Computed values

With a mean-field microkinetic model on RPBE//rev-vdW-DF2 (worse than guessing on published processes), we obtain for the Ir(CH2CHCHCH2)Cp/N₂H₄ thermal ALD process for Ir on Ir(211) (doses: 10 Pa for 2 s then 100 Pa for 10 s, with 5 s purges) (remark: this model missed its lab check; every site acts as a step edge in the model; the precursor already loosens a ligand as it lands; the model has no sink for the precursor's carbon, so any that stays limits growth) a minimum temperature of the ALD window, scanned from 50 to 400 °C of 250 °C.